When BaNd2NiO5 (space group Immm, orthorhombic) is calculated with HSE06, on the structure from r²SCAN, the electronic permittivity is 4.22.
We ran HSE06 on Ba2ZnTeO6 (space group Fm-3m, cubic) and found that its electronic permittivity is 3.96, its lowest optical vibration at Γ is 119 cm⁻¹ and its highest vibration at Γ, with the longitudinal shift is 732 cm⁻¹.
When Al5C3N (space group P63/mmc, hexagonal) is calculated with r2SCAN, the electronic permittivity is 6.52, the lowest optical vibration at Γ is 91 cm⁻¹ and the highest vibration at Γ, with the longitudinal shift is 893 cm⁻¹.
When Zn3Te2Se (space group Cc) is calculated with r2SCAN, the electronic permittivity is 7.43.
We ran r2SCAN on YVO4 (space group I41/amd) and found that its electronic permittivity is 3.96, its lowest optical vibration at Γ is 93 cm⁻¹ and its highest vibration at Γ, with the longitudinal shift is 967 cm⁻¹.
When aluminate sodalite Sr4Al6O12Se is calculated with HSE06, the electronic permittivity is 2.67, the lowest optical vibration at Γ is 48 cm⁻¹ and the highest vibration at Γ, with the longitudinal shift is 935 cm⁻¹.
When Ba4TbO(BO3)3 (space group Cm, monoclinic) is calculated with r2SCAN, the electronic permittivity is 3.11, the lowest optical vibration at Γ is 30 cm⁻¹ and the highest vibration at Γ, with the longitudinal shift is 1317 cm⁻¹.
When cadmium pyrovanadate (Cd2V2O7) (space group C2/m, monoclinic) is calculated with HSE06, the electronic permittivity is 3.88, the lowest optical vibration at Γ is 78 cm⁻¹ and the highest vibration at Γ, with the longitudinal shift is 1015 cm⁻¹.
When Na3Sr2TaO6 (space group C2/m, monoclinic) is calculated with r2SCAN, the electronic permittivity is 3.28, the lowest optical vibration at Γ is 87 cm⁻¹ and the highest vibration at Γ, with the longitudinal shift is 661 cm⁻¹.
We ran HSE06 on Ba2CaTeO6 (space group Fm-3m, cubic) and found that its electronic permittivity is 3.53, its lowest optical vibration at Γ is -34 cm⁻¹ and its highest vibration at Γ, with the longitudinal shift is 764 cm⁻¹.
When scheelite scandium vanadate is calculated with r2SCAN, the electronic permittivity is 5.53, the lowest optical vibration at Γ is 185 cm⁻¹ and the highest vibration at Γ, with the longitudinal shift is 914 cm⁻¹.
We ran r2SCAN on Ba3CrO6 (space group Cmc21, orthorhombic) and found that its electronic permittivity is 3.99, its lowest optical vibration at Γ is 35 cm⁻¹ and its highest vibration at Γ, with the longitudinal shift is 931 cm⁻¹.